DFT results

Q: What does HSE06 give for B₂Ir₃Lu (space group P6/mmm, hexagonal)?
A: The atomic volume is 13.1 Å³ per atom.